Simulation summary

Within ωB97M-V//r2SCAN+rVV10 with a CCSD(T) cluster correction, the reaction O-H* + O-SiCl3* → (O)2SiCl2* + HCl (later ligand exchange; following O-H* + SiCl4 → O-SiCl3* + HCl; the grafted Si is bonded to one O of the surface) on a-SiO₂ with 4.1 OH/nm² (1.45 nm² cell) (remark: r2SCAN+rVV10 missed its lab check on barriers; one patch of a glass that a learned potential made) is found to have a ΔE‡ of 1.32 eV and an activation energy of the reverse reaction starting from the adsorbed products of 1.27 eV.